DFT results

r2SCAN predicts that the 12 In atoms in amorphous In-Ga-O with In:Ga = 1:5 (defect-free, quenched sample 6) (remark: not checked against measurements; a learned potential made the glass) has an average initial-state In 1s binding energy shift of the 5 atoms coordinated by 5 O, relative to the average over all In atoms of 0.05 eV and an average initial-state In 1s binding energy shift of the 7 atoms coordinated by 6 O, relative to the average over all In atoms of -0.04 eV.
LAK on r2SCAN geometries predicts that an O atom (bonded to 2 Ga and 2 Zn; to 2 Ga and 1 Zn without the defect; 2.74 Å from the defect) at interstitial H (charge -1; as a hydroxyl; nearest metals Ga at 2.3 Å, Zn at 2.4 Å, Ga at 2.6 Å, Ga at 3.1 Å and Zn at 3.2 Å) in amorphous Ga-Zn-O with Ga:Zn = 5:1 (remark: such values missed their lab check; a learned potential made the glass; metals trap two of the electrons) has a ¹⁷O NMR quadrupolar coupling parameter C_Q of 4.85 MHz.